{"formula": "reduced-density amorphous InGaZnO4 (ρ = 4.75 g cm⁻³)", "case": "O atom (bonded to 1 In and 3 Zn at 1.96 to 2.15 Å), pristine, quenched model 6", "xc": "DFT (r2SCAN)", "remark": "such values missed their lab check; a learned potential made the glass", "¹⁷O NMR quadrupolar coupling parameter C_Q [MHz]": -1.73, "quadrupolar asymmetry": 0.41}